Simulation summary

ThPbTe (P4/nmm) by GGA-PBEsol -> formation energy -0.9 eV/atom
Bi4Mg4CaBa (P2/m) by r2SCAN+rVV10 -> lowest optic-mode frequency ω_opt,min 50 cm-1, highest Γ-point phonon frequency including LO–TO splitting 257 cm-1, frequency ω for in-phase motion of calcium and its periodic copies 129 cm-1